Calculated properties

DFT (PBEsol) predicts that Al2Ga2P3Sb (R3m, rhombohedral) has an elastic modulus C44 of 35.15 GPa, a ν (Hill average) of 0.268, a H_V (empirical estimate) of 5.973 GPa, a v_L (polycrystal) of 5.728 km/s, a transverse elastic wave velocity in the polycrystal of 3.224 km/s and a Θ_D (elastic) of 379.6 K.